Calculated properties

crystal	system	method	remark	shortest bond from adsorbate N to surface Zn [Å]	shortest bond from adsorbate Si to surface O [Å]	shortest bond from adsorbate H to surface Zn [Å]	largest change in Si-H bond length on adsorption [Å]	largest change in Si-N bond length on adsorption [Å]
trisilylamine adsorbed on hydroxylated wurtzite ZnO(0001), with 5.6 bridging OH per nm²	associative (non-dissociative) adsorption at 0.92 nm⁻²	r2SCAN+rVV10	the slab has an unscreened polarization field; at best metastable, as a reacted form is lower in r2SCAN+rVV10; a bond of the surface opens	2.14	1.75	1.74	0.226	0.072